Ba₄CaCuSi₈B₄O₂₈ (Fmm2, no. 42) by r2SCAN meta-GGA -> density 3.75 g/cm³, energy above competing phases 8 meV/atom, cohesive energy 6.37 eV/atom
Ba₂HgO₃ (R3̄m, no. 166) by derived from HSE06, and from the study of self-trapping (r2SCAN, with the carrier's self-interaction removed), with any spin-orbit correction -> calculated band gap, with any spin-orbit shift, less the depth of the self-trapped hole's level 2.11 eV
Sc₂MgSi₂ (P4/mbm, no. 127) by r2SCAN meta-GGA -> volume 19 Å³/atom
Mg₂HgZnS₄ (I4̄2m, no. 121), carriers: electrons by full matrix elements in PBEsol, on HSE06's bands -> electron mobility from full matrix elements 230 cm²/(V s)
B2 CoGa (Pm-3m), (110) surface by r2SCAN meta-GGA -> work function 4.8 eV
Co₆AlGe (P4/mmm, no. 123) by r2SCAN meta-GGA -> density 8.32 g/cm³, energy above competing phases 27 meV/atom, cohesive energy 4.61 eV/atom, states at Fermi level 0.39 per eV per atom
Sc2Co3Al (R-3m), (01-12) surface by r2SCAN+rVV10 -> surface energy 2.3 J/m2
CsCl-type YbMg by r2SCAN meta-GGA -> volume 29 Å³/atom